Q: What does LAK on r2SCAN geometries give for an O atom (bonded to 1 Ga and 3 Zn at 1.89 to 2.25 Å) in amorphous Ga-Zn oxide (Ga:Zn = 1:5) (defect-free, quenched sample 3) (remark: such values missed their lab check; a learned potential made the glass; the sign means little, as η is near 1)?
A: The C_Q(¹⁷O) is -2.68 MHz.